Computed values

Crystal	Case	Theory	Remark	Core-level Br 3d5/2 binding energy (from the vacuum level of the adsorbate-free surface, calibrated to one measured line) [eV]
silanol-terminated SiO2 (α-cristobalite, (101) face) with 4.9 single ≡Si–OH sites per nm²	Br atom (bonded to Al; accepting an H bond from O; one of 2 alike) of intact adsorbed AlBr3, coverage = 0.61/nm2	PBEsol ΔSCF on r²SCAN+rVV10 geometries	its lab check passed, but had no case like this	75.19